Crystal	Symmetry	System	Functional	Remark	Result
C5Si3Ta2	P3m1, #156	uniaxially strained by -0.75% along [0001]	GGA-PBEsol	-	density of electronic states g(E) within roughly 0.2 eV on either side of the Fermi level 0.297 states/eV per atom; E_strained − E_unstrained 0.692 meV/atom; applied uniaxial stress (σ > 0 for tension) -2.653 GPa
intermetallic Ta2Pb	I4/mmm, #139	ε_biax = -3.6% in the (110) plane, all other strains zero	HSE06	-	density of electronic states g(E) within roughly 0.2 eV on either side of the Fermi level 0.263 states/eV per atom; mean carrier speed at the Fermi energy 6.424 10⁵ m/s; E_strained − E_unstrained 71.69 meV/atom; average of the two in-plane principal stresses (tension taken as positive) -18.20 GPa
LaCoAl5	P4/mmm	at 6 GPa	WC	-	density of electronic states g(E) within roughly 0.2 eV on either side of the Fermi level 0.267 states/eV per atom
niobium molybdenum silicide (NbMoSi4)	C2/m, #12	at 6 GPa	WC	-	density of electronic states g(E) within roughly 0.2 eV on either side of the Fermi level 0.275 states/eV per atom
As3GaN4	P-4m2, #115	-	r²SCAN	doubtful	density of electronic states g(E) within roughly 0.2 eV on either side of the Fermi level 0.297 states/eV per atom
zirconium tantalum niobium nitride (ZrTaNb2N4)	Pmm2, #25	-	GGA-PBEsol	-	density of electronic states g(E) within roughly 0.2 eV on either side of the Fermi level 0.340 states/eV per atom; VRH shear modulus G 196.4 GPa; E_Hill 490.2 GPa; Poisson's ratio (Voigt–Reuss–Hill average) 0.248; polycrystalline longitudinal sound velocity 7.679 km s⁻¹; polycrystalline transverse sound velocity 4.444 km s⁻¹
intermetallic W4Ru	I4/mmm, #139	at the lattice parameters of W4Ag	r2SCAN+SOC	-	density of electronic states g(E) within roughly 0.2 eV on either side of the Fermi level 1.065 states/eV per atom
intermetallic RhPdZnAl	P4mm, #99	uniaxially strained by -1.5% along [110]	MS2	-	density of electronic states g(E) within roughly 0.2 eV on either side of the Fermi level 0.332 states/eV per atom; mean carrier speed at the Fermi energy 5.576 10⁵ m/s